Simulation summary

C26H14F4I2N6 (space group P-1) by r2SCAN+rVV10 → elastic stiffness C11 27.0 GPa, elastic stiffness C12 7.8 GPa, elastic stiffness C13 10.9 GPa, elastic stiffness C22 18.1 GPa, elastic stiffness C23 10.4 GPa, elastic stiffness C33 15.2 GPa
Sc2AlB2 (space group Cmmm) by r²SCAN → elastic stiffness C44 153 GPa, elastic stiffness C55 153 GPa, elastic stiffness C66 151 GPa
AgVTe4 (space group C2/m) by r2SCAN+rVV10 → elastic stiffness C44 24.2 GPa, elastic stiffness C55 21.4 GPa, elastic stiffness C66 19.4 GPa, elastic stiffness C15 -0.6 GPa, elastic stiffness C25 9.6 GPa, elastic stiffness C35 0.8 GPa
VFe6Rh (space group P4/mmm) by r²SCAN → elastic stiffness C11 312 GPa, elastic stiffness C12 91.2 GPa, elastic stiffness C13 134 GPa, elastic stiffness C33 268 GPa, elastic stiffness C44 111 GPa, elastic stiffness C66 67.7 GPa
Ni3Ir2Zn2 (space group C2/m) by r²SCAN → elastic stiffness C44 99.5 GPa, elastic stiffness C55 62.7 GPa, elastic stiffness C66 124 GPa, elastic stiffness C15 -40.1 GPa, elastic stiffness C25 0.1 GPa, elastic stiffness C35 32.5 GPa
Ag2SnAsSe4 (space group P1) by r²SCAN → elastic stiffness C45 1.1 GPa, elastic stiffness C46 -0.9 GPa, elastic stiffness C56 3.6 GPa
Sc3Cu4Ge4 (space group Immm) by r²SCAN → elastic stiffness C11 222 GPa, elastic stiffness C12 75.9 GPa, elastic stiffness C13 61.3 GPa, elastic stiffness C22 200 GPa, elastic stiffness C23 72.4 GPa, elastic stiffness C33 225 GPa
YSc2Ni4Si4 (space group Immm) by r²SCAN → elastic stiffness C11 253 GPa, elastic stiffness C12 85.1 GPa, elastic stiffness C13 91.7 GPa, elastic stiffness C22 306 GPa, elastic stiffness C23 54.9 GPa, elastic stiffness C33 284 GPa